Task: estimate the WC result for orthorhombic Ca8BiSbTe4Br2 [No. 21].
Answer: directionally averaged hole effective mass (harmonic mean) 0.267 m₀

Q: What does GLLB-SC give for Hf2PtS6 [C2/m]?
A: The directionally averaged hole effective mass (harmonic mean) is 0.627 m₀.

Q: What does SOGGA11 give for rhombohedral RbNa2Au3Sb2 [No. 166]?
A: The directionally averaged hole effective mass (harmonic mean) is 0.144 m₀, the Voigt–Reuss–Hill shear modulus is 14.67 GPa, the VRH-averaged elastic modulus E is 36.33 GPa, the elastic tensor component C11 is 41.06 GPa, the elastic tensor component C12 is 15.39 GPa and the elastic tensor component C13 is 13.95 GPa.

Task: estimate the PBEsol result for triclinic MgCd3HgSeTe4 [No. 1].
Answer: directionally averaged hole effective mass (harmonic mean) 0.164 m₀, Voigt–Reuss–Hill shear modulus 13.84 GPa, VRH-averaged elastic modulus E 37.42 GPa, highest Γ-point phonon frequency of the simulation cell 270.7 cm-1, mixing enthalpy with respect to I-4 Cd4HgSeTe4 and I-4 Mg4HgSeTe4 1.242 meV atom⁻¹ and VRH Poisson's ratio 0.352

Task: estimate the rev-vdW-DF2 result for a 2D sheet of tetragonal Bi2O2ClBr [No. 99] (layer number N = 1) (remark: doubtful).
Answer: directionally averaged hole effective mass (harmonic mean) 1.166 m₀

Task: estimate the LDA result for Al4GaN3As2 [P1] (remark: doubtful).
Answer: directionally averaged hole effective mass (harmonic mean) 1.490 m₀

Task: estimate the mBJ result for monoclinic Ba3SrMg2Si4O14 [No. 8] (remark: doubtful).
Answer: directionally averaged hole effective mass (harmonic mean) 4.629 m₀

Q: What does optB88-vdW give for a 2D sheet of orthorhombic LuScS2Br2 [No. 25] (layer number N = 1)?
A: The directionally averaged hole effective mass (harmonic mean) is 0.441 m₀.

Task: estimate the SCAN+rVV10 result for orthorhombic Cs2SnBr2Cl2I2 [No. 69] (remark: doubtful).
Answer: directionally averaged hole effective mass (harmonic mean) 1.074 m₀

Q: What does r2SCAN+D3(BJ) give for monoclinic SnSSe [No. 15]?
A: The directionally averaged hole effective mass (harmonic mean) is 0.788 m₀.

Task: estimate the LDA result for LaAt3 [Cmcm].
Answer: directionally averaged hole effective mass (harmonic mean) 0.396 m₀, Voigt–Reuss–Hill shear modulus 10.66 GPa, VRH-averaged elastic modulus E 27.19 GPa and VRH Poisson's ratio 0.276

Task: estimate the BLYP+D3(BJ) result for monoclinic Ga8SeS7 [No. 8].
Answer: directionally averaged hole effective mass (harmonic mean) 0.422 m₀

Q: What does rVV10 give for Ga2Te5 [C2/m]?
A: The directionally averaged hole effective mass (harmonic mean) is 0.259 m₀, the Voigt–Reuss–Hill shear modulus is 13.13 GPa, the VRH-averaged elastic modulus E is 33.03 GPa, the highest Γ-point phonon frequency of the simulation cell is 226.1 cm-1 and the VRH Poisson's ratio is 0.258.

Q: What does HISS give for a sheet of ZnPS3 [P-1] (2 layers) (remark: doubtful)?
A: The directionally averaged hole effective mass (harmonic mean) is 0.641 m₀.

Q: What does r2SCAN+rVV10 give for monoclinic SnAt2 [No. 12]?
A: The directionally averaged hole effective mass (harmonic mean) is 0.469 m₀, the Voigt–Reuss–Hill shear modulus is 7.53 GPa, the VRH-averaged elastic modulus E is 19.53 GPa and the VRH Poisson's ratio is 0.296.

Q: What does PBEsol give for monoclinic Cs4TeSSe4 [No. 8]?
A: The directionally averaged hole effective mass (harmonic mean) is 1.800 m₀.

Task: estimate the r2SCAN result for orthorhombic GaAl3P2As2 [No. 38].
Answer: directionally averaged hole effective mass (harmonic mean) 0.296 m₀, Voigt–Reuss–Hill shear modulus 49.13 GPa, VRH-averaged elastic modulus E 122.9 GPa, VRH Poisson's ratio 0.251, Vickers hardness (empirical model) 7.419 GPa and longitudinal sound velocity vl (polycrystalline) 6.518 km s⁻¹

Task: estimate the MS-PBEl result for Ba4TeSe3 [Im-3m].
Answer: directionally averaged hole effective mass (harmonic mean) 0.351 m₀

Task: estimate the rev-vdW-DF2 result for a 2D sheet of orthorhombic Ge4SSe3 [No. 36] (layer number N = 1).
Answer: directionally averaged hole effective mass (harmonic mean) 0.233 m₀

Q: What does r2SCAN give for RuTlF6 [R-3m]?
A: The directionally averaged hole effective mass (harmonic mean) is 2.086 m₀ and the largest local spin magnetic moment μ_spin is 2.170 μB.

Task: estimate the HISS result for trigonal FrAgSnCl6 [No. 149] (remark: doubtful).
Answer: directionally averaged hole effective mass (harmonic mean) 5.307 m₀

Q: What does r2SCAN give for triclinic Sn2PbGe2STe4 [No. 1] (remark: doubtful)?
A: The directionally averaged hole effective mass (harmonic mean) is 0.170 m₀.

Q: What does MS0 give for triclinic HfTi3Se8 [No. 1]?
A: The directionally averaged hole effective mass (harmonic mean) is 0.287 m₀.

Q: What does r2SCAN+rVV10 give for tetragonal NiTaO4 [No. 109]?
A: The directionally averaged hole effective mass (harmonic mean) is 3.213 m₀ and the largest local spin magnetic moment μ_spin is 0.976 μB.

Task: estimate the r2SCAN+D3(BJ) result for trigonal GeGaSbSe [No. 156].
Answer: directionally averaged hole effective mass (harmonic mean) 0.257 m₀

Task: estimate the TASK result for monoclinic La2TaNbO8 [No. 8] (remark: doubtful).
Answer: directionally averaged hole effective mass (harmonic mean) 2.375 m₀

Q: What does HSE06 give for monoclinic Mg3ZnCd2Se3Te3 [No. 8]?
A: The directionally averaged hole effective mass (harmonic mean) is 0.305 m₀ and the mixing enthalpy with respect to R3m MgCdSeTe and R3m MgZnSeTe is -0.963 meV atom⁻¹.

Task: estimate the r2SCAN result for trigonal TiSi3O8 [No. 156].
Answer: directionally averaged hole effective mass (harmonic mean) 1.483 m₀

Task: estimate the PBEsol result for monoclinic Cd3Zn3S2Te4 [No. 6] (remark: doubtful: the gap is so narrow that the bands may be inverted).
Answer: directionally averaged hole effective mass (harmonic mean) 0.148 m₀

Task: estimate the r2SCAN result for rhombohedral CaMg3O8 [No. 148].
Answer: directionally averaged hole effective mass (harmonic mean) 1.629 m₀ and mixing enthalpy with respect to Pa-3 MgO2 and Pa-3 CaO2 12.89 meV atom⁻¹

Q: What does r2SCAN give for monoclinic NaLiTaNbTe4 [No. 12]?
A: The directionally averaged hole effective mass (harmonic mean) is 0.844 m₀ and the mixing enthalpy with respect to P-3m1 NaLiNb2Te4 and P-3m1 NaLiTa2Te4 is -1.361 meV atom⁻¹.

Task: estimate the PBEsol result for orthorhombic Ga3Al2AsNP3 [No. 20] (remark: doubtful).
Answer: directionally averaged hole effective mass (harmonic mean) 0.357 m₀